First-principles data

When a (010)-oriented Cs2NaVO4 surface [P21/m] (9.2 Å thin film) is calculated with DFT-r2SCAN, the electron affinity (EA) is 1.35 eV.
We ran DFT-PBEsol on a (010)-oriented In3AlN3P surface [Cm] (7.1 Å thin film) and found that its electron affinity (EA) is 4.04 eV.
When the (110) surface of Al2CS [I-42d] (5.3 Å film) is calculated with HISS, the electron affinity (EA) is 3.84 eV.
We ran HSE12 on the (110) surface of rock-salt GaN [Fm-3m] (7.5 Å film) and found that its electron affinity (EA) is 4.65 eV. Experimentally, GaN (wurtzite, P63mc) has an electron affinity of 4.1 eV (298 K).
We ran DFT-PBEsol on a (0001)-oriented CsMo3S3 surface [P63/m] (4.4 Å thin film) and found that its electron affinity (EA) is 3.90 eV.
When a (11-20)-oriented SrGeF6 surface [R-3m] (7.1 Å thin film) is calculated with DFT-PBEsol, the electron affinity (EA) is 3.65 eV.
We ran r2SCAN+D3(BJ) on a two-dimensional crystal of InClBr2 [C2] (2-layer slab) and found that its electron affinity (EA) is 4.17 eV.
When a two-dimensional crystal of Mo3S5Te [Cm] (1L nanosheet) is calculated with vdW-DF (remark: doubtful), the electron affinity (EA) is 3.66 eV.
We ran HSE12 on a (010)-oriented Y2Se2Te surface [Immm] (8.4 Å thin film) and found that its electron affinity (EA) is 3.29 eV.
We ran DFT (LDA) on a (110) film of FeP4 (about 9 Å thick, with As for the outermost P) and found that its electron affinity (EA) is 4.50 eV.
When a (010)-oriented RbGeF2Cl surface [P21/m] (15.0 Å thin film) is calculated with HISS, the electron affinity (EA) is 1.84 eV.
We ran SG4 on a (100)-oriented Cs2CuBrCl6 surface [I4/mmm] (11.2 Å thin film) and found that its electron affinity (EA) is 5.89 eV.